When the (10-10) surface plane of hexagonal Ga3PdMg2 (P6_3/mmc, No. 194) (9.0 Å thick film) is calculated with GAM (remark: doubtful: it includes the strain energy of another functional's geometry), the surface energy is 0.66 J/m².